DFT results

Calculations on SnRuSb6 (C2/m) with r2SCAN+rVV10 yield a bandgap calculated with spin–orbit coupling (SOC) of 0.00 eV.
With DFT (r2SCAN), we obtain for Sn2Cu2Y (P21/m) a bandgap calculated with spin–orbit coupling (SOC) of 0.00 eV.
Calculations on Cu4PtTi (F-43m) with DFT (r2SCAN) yield a bandgap calculated with spin–orbit coupling (SOC) of 0.00 eV.
Calculations on HfPu2Tl3S6 (C2/m) with r2SCAN+rVV10 yield a bandgap calculated with spin–orbit coupling (SOC) of 0.00 eV.
Calculations on Co2HfY (P4/mmm) with DFT (r2SCAN) yield a bandgap calculated with spin–orbit coupling (SOC) of 0.00 eV.
Calculations on VPdAu6 (P4/mmm) with DFT (r2SCAN) yield a bandgap calculated with spin–orbit coupling (SOC) of 0.00 eV.
With DFT (r2SCAN), we obtain for IrCoYB2 (I-4m2) a bandgap calculated with spin–orbit coupling (SOC) of 0.00 eV.
With hybrid DFT (HSE06), we obtain for Rh3Te2 (P21/m) a bandgap calculated with spin–orbit coupling (SOC) of 0.00 eV.
With DFT (r2SCAN), we obtain for PtPd2Ge (P4/mmm) a bandgap calculated with spin–orbit coupling (SOC) of 0.00 eV.
Calculations on Zr2V2SnSi (P4mm) with DFT (r2SCAN) yield a bandgap calculated with spin–orbit coupling (SOC) of 0.00 eV.
With hybrid DFT (HSE06), we obtain for ScMg6LiO8 (P4/mmm) a bandgap calculated with spin–orbit coupling (SOC) of 5.99 eV.
With hybrid DFT (HSE06), we obtain for beta-Ag2Te a bandgap calculated with spin–orbit coupling (SOC) of 0.00 eV. In experiments on Ag2Te (P21/c), the band gap is 0.06 eV.